zinc-blende gallium phosphide, substitutional cobalt on the gallium site (Co_Ga), spin state with total moment 2 μB for defect charge 0 and 3 μB for defect charge -1
functional: r²SCAN
remark: depends on the cell's size; such values missed their lab check
PL FWHM (0 K, electron capture, initial charge 0): 0.12 eV
spectral width of the emission at T = 0 K (h⁺ capture, initial q = -1): 0.10 eV

Mo(110) surface with θ_O = 0.5 ML in threefold hollow sites and (2×1) order, one impact of a neutral 35 eV Ar atom, θi = 0°, aimed at a spot 0.1 Å from the highest-lying Mo atom, trajectory line 1.77 Å from O lying 1.1 Å above the top and 1.78 Å from O lying 1.1 Å above the top, T = 0 K, depth counted down from the host's highest atom, negative above it
functional: r2SCAN molecular dynamics
remark: one trajectory, not a mean
kinetic energy of the projectile at t = 33.9 fs: 8.88 eV
kinetic energy of the projectile at t = 43.3 fs: 10.35 eV
kinetic energy of the projectile at t = 52.4 fs: 10.64 eV
kinetic energy of the projectile at t = 61.5 fs: 10.68 eV
kinetic energy of the projectile at t = 79.6 fs: 10.71 eV
kinetic energy of the projectile at t = 88.6 fs: 10.72 eV

zinc-doped BAs (F-43m) with a dopant concentration of 5.7×10²⁰ atoms/cm³ (1.56% of the boron replaced), regularly spaced neutral dopants, constrained to the pristine r2SCAN cell, no SO coupling
functional: HSE06 on r2SCAN geometries
remark: this method missed its lab check
free-hole optical mass m_opt: 0.369 m_e
bare free-carrier plasmon energy: 1.46 eV

α-cristobalite SiO2(101) with a single-silanol density of 4.9 nm⁻², loss peak (mostly the bend of OH bonded to Hf and Si) in the infrared difference spectrum (after less before, reacting groups only, field normal to the surface, 20 cm-1 line width) of the step O-HfCl3* + H2Se → O-HfCl2(SeH)* + HCl (earlier: HfCl4 binds at O-H and loses Cl as HCl), cell covering 1.6 square nanometres
functional: r2SCAN+rVV10
remark: such values missed their lab check in r2SCAN+rVV10; the product may have lower forms
ω_harm: 1134 cm-1

tantalum (Im-3m), substitutional Fe on the Ta site at the 1/2⟨111⟩ screw dislocation, 1/2⟨111⟩ dislocation, line along ⟨111⟩, one defect every 8.5 Å along the dislocation
functional: GGA-PBEsol
remark: the same calculation in r2SCAN missed its lab check; only the best place tried, as it's hardly bound or is repelled
segregation energy to the dislocation, sign chosen so that positive means attraction: 0.01 eV

MgO (Fm-3m), Ag on Mg's site, charge 0, spin 1/2, about D4h symmetry, nucleus: O with 5 Mg at 1.99 to 2.12 Å and 1 Ag at 2.26 Å, 2.26 Å from the atom with the most spin, mean of 4 alike
functional: PBEsol on HSE06 geometries
¹⁷O isotropic hyperfine coupling constant: -10.2 MHz
¹⁷O dipolar hyperfine coupling T (A∥ = a_iso + 2T): -8.14 MHz
¹⁷O CQ: -1.15 MHz
integrated spin magnetization in the atom's Voronoi volume: 0.047 electrons

HfF4(100) with one added HfF4 unit, ligand transfer F* + HCl → Cl* + HF, which hands Cl to the added Hf atom (originally bonded to 6 F), 1.52 nm² cell
functional: ωB97M-V//r2SCAN+rVV10
remark: not checked against measurements
energy of the most stable bound configuration located relative to reactants at infinite separation: -0.67 eV
reaction energy from the strongest-bound state located to the separated products: 0.92 eV

amorphous In-Ga-Zn oxide (In:Ga:Zn = 2:1:3), O atom (bonded to 1 In, 1 Ga and 2 Zn; 2.86 Å from the defect) at an O vacancy holding one H (charge -1; as H on metal; the missing O was bonded to 1 In, 1 Ga and 1 Zn; nearest metals Zn at 1.7 Å, Ga at 1.7 Å, In at 2.3 Å, In at 2.8 Å and Zn at 3.2 Å)
functional: r²SCAN
remark: such values missed their lab check; a learned potential made the glass; it may ionize in a larger cell; metals trap two of the electrons, and in HSE06 such forms are almost never as stable as charge +1; the sign means little, as η is near 1
¹⁷O quadrupolar coupling constant C_Q: 1.59 MHz
ηQ: 0.90

a-Ta2O5 with OH coverage of 4.7 nm⁻², surface O atom (bonded to Ta, and to Hf of the adsorbate; 1.0 Å below the adsorbate-free surface's top heavy atom) beside the adsorbed product of the step O-H* + O-Hf(NMe2)3* → (O)2Hf(NMe2)2* + HNMe2 (earlier: Hf(NMe2)4 binds at O-H and loses NMe2 as HNMe2), adsorbate coverage of 0.79 per nm²
functional: r2SCAN on r2SCAN+rVV10 geometries
remark: one small patch, and a learned potential made the glass; the surface is metastable, as it has a lower form; the product may have lower forms
O Bader charge (ground state): -1.18 e
Bader charge on O in the core-hole state, including the charge of the hole: -0.72 e

cubic BAs (F-43m), As on B's site next to C on As's site, charge -1, C3v symmetry, local vibrational mode: the highest of 4, 2-fold degenerate
functional: PBEsol at r2SCAN's lattice
remark: the cell may be too small; may depend on the cell's size and k-points
harmonic vibrational wavenumber: 856 cm-1

Al adatom on W(211)
functional: GGA-PBEsol
remark: the same calculation in r2SCAN+rVV10 missed its lab check on barriers
minimum activation energy for surface diffusion by hopping: 0.458 eV
adatom migration barrier for hopping in the second most favourable direction: 1.755 eV
exchange diffusion barrier with a surface atom: 2.263 eV

reaction Rh(CH2CHCHCH2)(Cp)* → Rh(Cp)* + CH2CHCHCH2* on Rh(111) precovered with 1.9 (Cp) per nm², 1.57 nm² of surface per periodic cell
functional: harmonic transition-state theory on rev-vdW-DF2
remark: this method missed its lab check on clean surfaces' barriers; the barrier may be too high, as the path starts above the reactants' lowest state; DFT didn't follow the whole path; may be too fast, as any rise to the separated fragments isn't counted
log10 γ (reaction probability per gas-phase collision with the surface, no blocking by the layer, 300 °C): -2.5

polar Pca2₁ phase of ZrO2 with 3.12 cat.% Y and 3.12 cat.% V, stress-free, one Zr30YVO64 SQS, homogeneous ferroelectric reversal along the tetragonal-mediated path
functional: r2SCAN+rVV10
anion switching displacement relative to the cations (mean): 0.524 Å
effective charge per anion over the polarization reversal path: -1.95 e

gaseous Al(MeCp)Me, name: methyl(methylcyclopentadienyl)aluminium
functional: G0W0@ωB97X-D3(BJ)//ωB97X-D3(BJ)
remark: not checked against measurements
IE of occupied level 19, numbered from the top with degenerate levels merged: 24.1 eV
IE of occupied level 20, numbered from the top with degenerate levels merged: 27.3 eV

hafnium diboride (P6/mmm), osmium diffusion via vacancies, Hf sublattice, paired with V_Hf, rich limits at the elemental references or the onset of spontaneous vacancy formation, other compounds not considered
functional: PBEsol on r2SCAN geometries
remark: the same calculation in r2SCAN missed its lab check; may not be converged with the cell's size; an upper bound; diffusion in real samples may be far faster
activation energy of diffusion with equilibrium vacancies, Hf-rich: 10.07 eV
activation energy of diffusion with equilibrium vacancies, B-rich: 6.83 eV

alpha-quartz germanium dioxide (P3_121), substitutional cobalt on the germanium site (Co_Ge)
functional: r²SCAN
remark: this charge state isn't settled
Bader charge of the Co atom in charge state +4: 1.69 e
Bader charge of the Co atom in charge state +1: 1.84 e
Bader charge of the Co atom in charge state 0: 1.84 e
Bader charge of the Co atom in charge state -1: 1.68 e
Bader charge of the Co atom in charge state -2: 1.36 e

alpha-alumina (R-3c), nickel interstitial defect (Ni_i), charge -1, spin 1/2, about C1 symmetry, nucleus: O with 3 Al at 1.81 to 1.94 Å and 1 Ni at 1.98 Å, 1.98 Å from the atom with the most spin
functional: HSE
remark: this charge is never the stable one
integrated p spin density inside the atomic PAW sphere: 0.048 electrons

m-hafnium oxide, titanium–lithium complex (Ti_Hf–Li_i), charge -1, spin 1, about C1 symmetry, nucleus: O with 2 Hf at 2.00 to 2.08 Å, 1 Li at 2.07 Å and 1 Ti at 2.19 Å, 2.19 Å from the atom with the most spin
functional: HSE
principal component of A(¹⁷O) with the smallest absolute value: 0.90 MHz
intermediate-magnitude principal value of the ¹⁷O hyperfine tensor: 2.71 MHz
principal component of A(¹⁷O) with the largest absolute value: 3.47 MHz
core correction A1c to the ¹⁷O Fermi-contact hyperfine coupling: 0.24 MHz

interstitial O atom close to the interface between SiO2 and 4H-SiC(1-100), 0.1 Å into the amorphous SiO2 from interface 2, bonded to 1 C + 2 Si at charge +2, bonded to 2 Si at charge -2, Fermi level at the VBM of 4H-SiC, against O2 molecules
functional: HISS
remark: one site in one model; not checked against measurements
E_f (q = +2): -3.30 eV
E_f (q = +1): -2.90 eV
E_f (q = 0): -1.57 eV

bare (0001)-oriented cobalt surface, C atom (bonded to H, 2 C and Mo, and to Co of the surface) of intact adsorbed Mo(C6H6)2, adsorbate coverage of 1.19 per nm²
functional: r2SCAN+rVV10
remark: partly dissociated, with a bond stretched by over 18%
r(C-H): 1.09 Å
d_min(C–C): 1.45 Å
longest C–C bond length: 1.50 Å
r(C-Mo): 2.34 Å
C–Co bond length to the surface: 2.22 Å
height relative to the topmost heavy atom of the surface before adsorption: 2.5 Å

initially bare Ru(10-10), after adsorbing 8.7 I per nm², removal of one surface atom as RuI3(g), 0.92 nm² cell
functional: RPBE//r2SCAN+rVV10
remark: not checked against measurements; an upper bound; its electronic state is in doubt; r2SCAN+rVV10's magnetism here may be an artefact
lowest removal energy found among the sites, with any ligands supplied by the surface: 3.08 eV

amorphous-phase Mo36Si24C40, melt-quench model
functional: GGA-PBEsol
remark: some light atoms bonded to each other; a learned potential made the glass
shortest Si–Si distance: 2.29 Å
shortest d(Si–Mo): 2.37 Å
shortest d(Si–C): 1.81 Å
shortest Mo–Mo distance: 2.50 Å
shortest d(Mo–C): 1.95 Å
shortest C–C distance: 1.35 Å

sphalerite zinc telluride, palladium interstitial defect (Pd_i)
functional: DD-RSH-CAM
d_min(Pd–Zn), q = +1: 2.74 Å
d_min(Pd–Zn), q = 0: 2.55 Å

rhombohedral lanthanum aluminate (R-3c), silicon–vacancy complex (Si_Al–Va_La), charge -2, atom: O with 1 Si at 1.79 Å, 1 Al at 1.96 Å and 3 La at 2.52 to 2.75 Å, 1.8 Å from the defect
functional: r2SCAN ΔSCF
remark: such values missed their lab check
change in oxygen 1s binding energy from its perfect-crystal value: 0.07 eV
initial-state component of the oxygen 1s XPS chemical shift, referenced to the defect-free host: -0.02 eV
final-state contribution to the O 1s core-level shift relative to the perfect crystal: 0.09 eV

a-InGaZnO (In:Ga:Zn = 5:1:6), O atom (bonded to 3 In and 1 Zn; 2.59 Å from the defect) at interstitial H (charge +1; as a hydroxyl; nearest metals Zn at 2.4 Å, Zn at 2.4 Å, In at 2.6 Å, Ga at 2.7 Å and In at 2.9 Å)
functional: LAK on r2SCAN geometries
remark: such values missed their lab check; a learned potential made the glass
¹⁷O quadrupolar coupling constant C_Q: 1.98 MHz

4H-SiC(0001) surface with each topmost Si atom terminated by one OH group, band of the O-H stretch of hydrogen-bonded OH bonded to Si (11 modes per cell) at the reacting site before the step O-H* + HfCl4 → O-HfCl3* + HCl, cell covering 1.0 square nanometres
functional: rev-vdW-DF2
remark: an idealized termination
intensity-weighted ⟨ν̃_harm⟩: 3490 cm-1

PdSi (Pnma), interstitial C next to a vacancy of Si
functional: LAK + defect scattering theory
remark: not checked against measurements; another form may be the real one; only metastable, as the same atoms are lower as a pair
direction-averaged residual resistivity per atomic percent in the dilute limit: 36.9 μΩ cm per at.%

(10-10) surface of GaN with one NH2 group bonded to each outermost gallium and one hydrogen atom to each outermost nitrogen, band of the antisymmetric deformation of CH3 bonded to Si (6 modes per cell) at the reacting site after the step N-H* + SiMe3(NMe2) → N-SiMe3* + HNMe2, cell covering 1.0 square nanometres
functional: GGA-PBEsol
remark: another conformer than in r2SCAN+rVV10; the product may have lower forms
intensity-weighted ⟨ν̃_harm⟩: 1387 cm-1

cubic ZnS (F-43m) with Al on 3.12% of the Zn sites (8.0×10²⁰ cm⁻³), periodic array of neutral dopants, at the undoped r2SCAN lattice, no spin-orbit coupling
functional: TASK on r2SCAN geometries
remark: not checked against measurements
energy shift of the top of the valence band on doping, with the cores of the host atoms lined up: -0.072 eV
Bloch character retained by the valence band edge: 97 %
fraction of the valence band edge state on aluminum: 0.1 %
EC(doped) − EC(undoped) with the host cores aligned: -0.084 eV
unfolded spectral weight of the conduction band minimum: 100 %
CBM weight on Al: 1.2 %

amorphous In-Zn oxide (In:Zn = 1:1), O atom (bonded to 2 In and 2 Zn; 2.78 Å from the defect) at interstitial H (charge -1; as H on metal; nearest metals Zn at 1.6 Å, In at 1.9 Å, Zn at 2.2 Å, In at 3.2 Å and In at 3.2 Å)
functional: r²SCAN
remark: not checked against measurements; a learned potential made the glass; usually not the lowest form at this charge; without the cell's charged background, about 0.2 eV higher per unit of positive charge; with the core hole its sign may differ
O 1s binding energy shift without final-state effects, relative to the O average in the defect-free film: 0.25 eV
initial-state oxygen 1s core-electron binding energy minus that of the same atom without the defect: -0.23 eV

monoclinic zirconia, substitutional gold on the zirconium site (Au_Zr), spin state with total moment 1 μB for defect charge 0 and 0 μB for defect charge -1
functional: r²SCAN
remark: one charge is never the lowest (negative U); the host also self-traps holes; from an extrapolated curve; such barriers missed their lab check, and real ones can be far lower
classical activation energy for hole capture at charge -1, from the CC diagram: 0.08 eV
non-radiative hole-capture barrier by Marcus theory, starting from charge state -1: 0.11 eV

cubic Y2O3 (Ia-3), Zn on Y's site, charge +2, spin 3/2, on the Y site with 6 O at a mean 2.28 Å, about C3 symmetry, nucleus: Y with 6 O at 2.22 to 2.33 Å, 2.3 Å from the atom with the most spin, mean of 3 alike
functional: r2SCAN on HSE06 geometries
remark: a lower, rearranged state exists; the ground state is unsure; the isotropic part lacks core polarization
isotropic hyperfine constant a of yttrium-89: 2.24 MHz
Y-89 axial HFCC b (A∥ = a_iso + 2b): -0.22 MHz